Crystal; Space group; Case; Functional; Remark; Result
(0001) face of beta-Si3N4 carrying 6.0 OH sites and 6.0 NH sites per nm²; -; "band of the Si-O stretch of OH bonded to Si (mixed with the antisymmetric Si-N stretch of NH bonded to two Si; the lower in wavenumber of 2 such; 6 modes per cell), cell area 1.5 nm²"; PBEsol; -; bond length averaged over the stretching bonds 1.638 angstrom
Co(CO)3(NO)* → Co(CO)3* + NO* on CH3CH(CH2)CH3-precovered (2.2 nm⁻²) Al/Co-terminated CoAl(110); -; surface cell area 0.91 nm²; r²SCAN+rVV10//rev-vdW-DF2; "the same calculation in rev-vdW-DF2 missed its lab check on clean surfaces' barriers; the layer rearranges into a higher form than its reference, and a lower one may exist; the barrier may be far too high, as the top wasn't joined to the reactant; no saddle, as the path falls straight to the products; the slab's lower magnetic state isn't used"; E_max(proposed path) − E(gas-phase reactant) -2.90 eV
fluorinated monoclinic HfO2(-111), with 18.3 F per nm²; -; "N atom (bonded to 2 C and Zr, and to Hf of the surface; one of 2 alike) of intact adsorbed Zr(NMe2)4, coverage 0.76 per nm²"; r²SCAN on r²SCAN+rVV10 geometries; "the surface is metastable, as it has a lower form; a bond of the surface opens"; "Q_Bader of N (ground state) -1.26 e; q_Bader(N) with the core hole (hole charge included) -1.20 e; extra electrons in the adsorbate's Bader volumes with the core hole relative to the ground state (overestimate of charge transfer) 0.21; CLS_max − CLS_min for N 1s over like atoms (initial state) 0.34 eV"
diffusion of the pair of substitutional Cu and a vacancy on Ti sites along the Σ11 (113)[1-10] symmetric tilt grain boundary in rock-salt TiN; -; -; r2SCAN; not checked against measurements; "diffusion barrier along [1-10] 1.93 eV; diffusion barrier along [33-2] 2.48 eV; migration barrier along the easiest direction, referenced to bulk -0.98 eV; migration barrier in the easiest direction minus the bulk's, plus the segregation energy -3.07 eV"
vanadium mononitride; No. 187; Au in solid solution, chemical potentials bounded by the elemental phases or spontaneous vacancy formation, competing compounds not considered; PBEsol on r²SCAN geometries; not checked against measurements; "equilibrium E_a for interstitial diffusion from the ground-state site, V-rich 9.78 eV; equilibrium E_a for interstitial diffusion from the ground-state site, N-rich 12.53 eV"
GaN with dual cation substitution by Mg (8.33%) and Zr (8.33%) in the layered-hexagonal (h-BN-type) phase, layers held planar; -; in-plane lattice fixed to that of wurtzite (0001) at -2% biaxial strain, one Ga40Mg4Zr4N48 special quasirandom structure; PBEsol; not checked against measurements; energy referenced to the wurtzite film 516.3 meV per formula unit
adsorbate-free Al(111); -; "surface Al atom (bonded to 9 Al, and to B of the adsorbate; level with the adsorbate-free surface's top heavy atom; one of 2 alike) beside the adsorbed product of the step BCl3 → BCl2* + Cl*, adsorbed at an areal density of 0.91/nm²"; RPBE ΔSCF on r²SCAN+rVV10 geometries; "its lab check passed, but had no case like this; the product may have lower forms"; "Al 2p3/2 binding energy (referenced to the Fermi level, calibrated to one measured line) 72.46 eV; ΔE_B(Al 2p3/2) relative to the substrate line -0.19 eV"
Lu(Hf) substitutional point defect at the 180° domain wall with (010) wall plane in FE orthorhombic Pca2_1 Hf0.5Zr0.5O2; -; Pbca-like wall with tetragonal mode reversed and polar layers in registry, layered cation order along c, q = -1, defect at (0, 0, 0) in the nonpolar parent cell, one defect per 53 Å² of wall, wall motion with O passing through the cation plane; PBEsol on r²SCAN+rVV10 geometries; "not checked against measurements; uncorrected for its images' field, which can attract the wall"; "activation energy for the domain wall to step through the defect (easier direction) 0.817 eV; E_b (wall step through the defect, harder direction) 0.844 eV; ΔE_barrier for the DW to pass the defect, overall, easier direction 0.817 eV; overall migration barrier of the domain wall past the defect in the harder direction 0.844 eV"
borophosphosilicate glass (BPSG) with 3 B and 2 P atoms per 14 Si atoms (Si28B6P4O75 cell); -; reaction Si-O + HBr → Si-Br + H-O of one molecule with one Si-O bond, for a single site chosen for its low-energy transition state, bond length 1.62 Å, the Si under attack bound to 4 O and the departing O to 1 B and 1 Si at 123° to that bond; transition-state theory on r²SCAN+rVV10; "not checked against measurements; the glass is a bond-switching model; rough, as the saddle's unstable mode wasn't resolved; a higher saddle may lie on the way; no tunnelling or back reaction"; base-10 logarithm of the ZPE-inclusive rate prefactor in s⁻¹ at 900 °C 11.3
Ir(acac)(ads) + O(ads) → Ir(ads) + CH3C(O)2CHC(CH3)O(ads) on Ir(100); -; acac: acetylacetonate; rev-vdW-DF2; this method puts whole depositions too far uphill; reaction energy for separately adsorbed reactants and products 0.42 eV
surface reaction OH(ads) → H(ads) + O(ads) on Co/Si-terminated CoSi2(110); -; -; rev-vdW-DF2; -; "d(O–H) at the transition state for the bond being cleaved 1.30 angstrom; ν_imag of the transition state (magnitude, slab frozen) 1501 cm^-1; net Bader charge of the adsorbate at the transition state -1.21 e; zero-point energy correction to the forward activation energy -0.16 eV"
NiCl2(10-14) with an extra NiCl2 formula unit; -; reaction Ni* + Cl* + HBr(g) → NiBr* + HCl(g) at the added Ni atom (originally bonded to 4 Cl), 1.44 nm² surface cell; rev-vdW-DF2//r²SCAN+rVV10; "not checked against measurements; its electronic state is in doubt"; reaction energy of the ligand's uptake -0.28 eV
amorphous TiSi2O6; -; reaction Ti-O + NH3 → Ti-NH2 + H-O of one molecule with one Ti-O bond, at one 2.18 Å bond picked for a low product, with the attacked Ti bonded to 6 O, and the leaving O to 3 Ti at angles of 92° and 98° to the bond; rev-vdW-DF2 on r²SCAN+rVV10 geometries; "barely checked against measurements; a learned potential made the glass; other bonds change too; probably about 0.2 eV too low, to judge by coupled cluster on molecules; the search is unsure in glasses with a metal; includes the molecule's move from another atom, where it may react more easily"; energy barrier relative to the most stable pre-reaction complex at the bond 1.13 eV
nickel monosilicide(100) surface; No. 62; MnP prototype, axis order b < a < c, 15.3-Å slab, 1×1 relaxation cell, cleavage between planes spaced 0.73 Å, Si termination on both surfaces, for the terminating Si atom; r2SCAN; may depend on the slab's thickness; "vertical shift from the bulk lattice site (positive towards the vacuum) -0.09 angstrom; displacement parallel to the surface from the ideal bulk site 0.04 angstrom; Bader charge 0.43 e; d_min(Si-Ni) 2.277 angstrom"
transition state of the gas-phase ligand exchange WH2Cp2 + AlI3 → WHCp2I + AlHI2; -; along the singlet reaction coordinate; ωB97X-D3(BJ); -; "distance between the Al and H atoms of the bond being made 1.59 angstrom; Mayer bond order of the forming Al-H bond 0.69"
Fd-3m diamond containing 5.5×10²¹ cm⁻³ of substitutional Ga (3.12% of all C sites); -; periodically doped with neutral impurities, r2SCAN cell parameters from before doping, excluding SOC; HSE06 on r²SCAN geometries; not checked against measurements; calculated band gap of the pristine host 5.296 eV